Computed values

| Crystal | Space group | System | Theory | Remark | log10 of the vacancy concentration per host atom required to trap 50% of the He at 100 °C | log10 of the vacancy concentration per host atom required to trap 50% of the He at 400 °C | log10 of the vacancy concentration per host atom required to trap 50% of the He at 800 °C |
|---|---|---|---|---|---|---|---|
| Ti2AlC | P6_3/mmc, No. 194 | helium trapped by the aluminum vacancy | r2SCAN+rVV10 on rescaled r2SCAN geometries | not checked against measurements | -25.7 | -14.6 | -9.5 |
| Ni3Al | Pm-3m | He trapped at a vacancy of Ni | r2SCAN+rVV10 on rescaled r2SCAN geometries | not checked against measurements; run without spin, though r2SCAN would give the crystal moments | -30.8 | -17.0 | -10.6 |
| TiSi | Pnma | He trapped at a vacancy of Si | DFT-r2SCAN | not checked against measurements | -39.6 | -22.0 | -13.9 |
| TaN | P-62m, No. 189 | helium trapped by the tantalum vacancy, energetically preferred site on the Ta sublattice | DFT-r2SCAN | not checked against measurements | -54.6 | -30.3 | -19.0 |
| RuSi | Pm-3m, No. 221 | helium trapped by the ruthenium vacancy | RPBE on rescaled r2SCAN geometries | not checked against measurements | -56.8 | -31.2 | -19.4 |
| TiAl | P4/mmm | He trapped at a vacancy of Al | DFT-r2SCAN | not checked against measurements; run without spin, though r2SCAN would give the crystal moments | -30.9 | -17.7 | -11.5 |
| Mo3Si | Pm-3n, No. 223 | helium trapped by the molybdenum vacancy | r2SCAN+rVV10 on rescaled r2SCAN geometries | not checked against measurements | -57.4 | -31.8 | -19.9 |